Simulation summary

Mg2Zn2Se3Te (C2) / DFT-PBEsol / enthalpy of formation: -0.8 eV atom⁻¹
CdO (cadmium oxide) (Fm3̄m), +2% equibiaxial strain in (001), other strain components zero / DFT-r2SCAN / average distance from each atom to its closest neighbor: 2.362 Å / minimum first-shell coordination distance d_min of Cd: 2.362 Å / longest Cd–neighbour distance in the first coordination sphere: 2.409 Å
C₁₆H₁₁IO (P1) / HSE06+D3(BJ) / theoretical Eg^dir: 2.914 eV / harmonic average of the effective mass of holes over crystal directions: 2.499 m_e
Ge₃Sc₂Se₂Te₄ (R3m) / rev-vdW-DF2 / electronic DOS in a window of about ±0.4 eV centered on the Fermi energy: 0.236 states/eV per atom